Simulation summary

In the lab, USb (Fm-3m) shows an ordered moment of 2.82 μB (NaCl type, for U, extrapolated to 0 K, neutron diffraction). rMS-RPBEl predicts that USb (Fm-3m) has a density of states within about 0.2 eV of the Fermi energy of 3.170 states/eV per atom, an average vF of 0.966 10⁵ m/s, a degree of spin polarisation around EF of 86.98 % and a largest atomic spin magnetic moment of 2.400 μ_B.